Computed values

We ran rev-vdW-DF2//r2SCAN+rVV10 on the reaction [C4H4N]* + Ru(tmm)(CO)3 → [C4H4N]Ru(tmm)(CO)2* + CO (Ru(tmm)(CO)3 = tricarbonyl(trimethylenemethane)ruthenium) at a full inhibitor layer of pyrrole (bound by pyrrole → C4H4N* + ½ H2; 3.9 per nm²), less one molecule per cell, on clean TiN(100) (simulation cell cross-section 1.78 nm²) (remark: not checked against measurements; an unconfirmed saddle) and found that its ETS − E(separated reactants) is 0.83 eV and its activation barrier relative to the adsorbed state is 1.69 eV.